Computed values

Formula; Symmetry; Functional; Result
Co3Ta2Se8; Pbam; r²SCAN; density of states at the Fermi energy including spin-orbit interaction 0.20 per eV per atom
Nb2Co3Ir3; Pm; r²SCAN; "density of states at the Fermi energy including spin-orbit interaction 0.48 per eV per atom; cohesive energy with SOC 6.10 eV atom⁻¹"
AgRhTe4; P2/m; r²SCAN+rVV10; density of states at the Fermi energy including spin-orbit interaction 0.36 per eV per atom
La5CoIrAu2; Cmc21; r²SCAN; density of states at the Fermi energy including spin-orbit interaction 0.78 per eV per atom
MgIrPtAl; F-43m; r²SCAN; "density of states at the Fermi energy including spin-orbit interaction 0.31 per eV per atom; cohesive energy with SOC 5.05 eV atom⁻¹"
Zr6RuPt; I4/mmm; r²SCAN; "density of states at the Fermi energy including spin-orbit interaction 1.01 per eV per atom; cohesive energy with SOC 6.01 eV atom⁻¹"
La6AuSe5; C2/m; r²SCAN+rVV10; density of states at the Fermi energy including spin-orbit interaction 0.50 per eV per atom
CuPd2Te4; C2/m; r²SCAN; density of states at the Fermi energy including spin-orbit interaction 0.60 per eV per atom
Ni4PdPt3; P4mm; r²SCAN; density of states at the Fermi energy including spin-orbit interaction 0.94 per eV per atom
Zr4Pt; I4/m; r²SCAN; "density of states at the Fermi energy including spin-orbit interaction 0.87 per eV per atom; cohesive energy with SOC 5.93 eV atom⁻¹"
BaAg2SbAs; P4/nmm; r²SCAN+rVV10; density of states at the Fermi energy including spin-orbit interaction 0.40 per eV per atom
YIrSi2; Cmcm; r²SCAN; "density of states at the Fermi energy including spin-orbit interaction 0.41 per eV per atom; cohesive energy with SOC 5.94 eV atom⁻¹"